DFT results

crystal, symmetry, experiment, method, result
Mn₆CoZnC₂, Fm-3m, -, DFT (r2SCAN), density 6.49 g/cm3; cohesive energy 4.12 eV per atom; density of states at the Fermi energy 0.57 per eV per atom
Cs₂S, P4/nmm, "Cs2S (Pnma): density = 4.19 g/cm³ (direct density measurement), cohesive energy = 2.74 eV per atom (heats of formation)", r2SCAN+rVV10, density 4.10 g/cm3; decomposition energy ΔE_d (compound minus competing phases) 43 meV/atom; cohesive energy 2.78 eV per atom
Sr₂Ni₃Te₂O₁₂, C2, -, r2SCAN+U, density 5.18 g/cm3; decomposition energy ΔE_d (compound minus competing phases) 10 meV/atom
MnNbBr6, R-3, -, r2SCAN+U+rVV10, density 4.76 g/cm3; decomposition energy ΔE_d (compound minus competing phases) 83 meV/atom
Na₂SrCo(PO₄)₂, P2₁/c, -, r2SCAN+U, density 3.89 g/cm3; decomposition energy ΔE_d (compound minus competing phases) -10 meV/atom
C40 NbSi2, P6222, density = 5.7 g/cm³ (X-ray), DFT-PBE, density 5.60 g/cm3; decomposition energy ΔE_d (compound minus competing phases) -190 meV/atom; cohesive energy 5.93 eV per atom; density of states at the Fermi energy 0.39 per eV per atom
cubic GaAs, -, "density = 5.32 g/cm³ (cubic, 298 K), cohesive energy = 3.26 eV per atom (bulk 3D crystal)", DFT-PBE, density 5.07 g/cm3; decomposition energy ΔE_d (compound minus competing phases) -351 meV/atom; cohesive energy 3.15 eV per atom
KP₂, R-3m, -, DFT (r2SCAN), density 2.01 g/cm3; decomposition energy ΔE_d (compound minus competing phases) 114 meV/atom; cohesive energy 2.95 eV per atom; density of states at the Fermi energy 0.53 per eV per atom
NaMn₂F₆, Fdd2, -, r2SCAN+U, density 3.08 g/cm3; decomposition energy ΔE_d (compound minus competing phases) 109 meV/atom
B3 CaO, -, "CaO (Fm-3m): density = 3.4 g/cm³ (298 K), cohesive energy = 253.9 kcal/mol (experimental atomization energy per formula unit)", DFT (r2SCAN), density 2.64 g/cm3; cohesive energy 5.43 eV per atom
LiMgH3, R-3, -, DFT (r2SCAN), density 1.19 g/cm3; decomposition energy ΔE_d (compound minus competing phases) 19 meV/atom; cohesive energy 2.39 eV per atom
BaB₂O₃F₂, P31m, -, DFT (r2SCAN), density 4.67 g/cm3; decomposition energy ΔE_d (compound minus competing phases) 16 meV/atom; cohesive energy 6.28 eV per atom
MoO, P4₂/mmc, -, r2SCAN+U, density 6.50 g/cm3; decomposition energy ΔE_d (compound minus competing phases) 245 meV/atom
Mg₂Ni₄In₃, R-3m, -, DFT (r2SCAN), density 7.32 g/cm3; decomposition energy ΔE_d (compound minus competing phases) 12 meV/atom; cohesive energy 3.45 eV per atom; density of states at the Fermi energy 0.46 per eV per atom
BaTe3, P63/mmc, -, DFT-PBE, density 6.36 g/cm3; decomposition energy ΔE_d (compound minus competing phases) 214 meV/atom; cohesive energy 2.98 eV per atom; density of states at the Fermi energy 0.84 per eV per atom
SrCdSn, P6₃mc, -, DFT-PBE, density 5.91 g/cm3; decomposition energy ΔE_d (compound minus competing phases) -69 meV/atom; cohesive energy 2.39 eV per atom; density of states at the Fermi energy 0.11 per eV per atom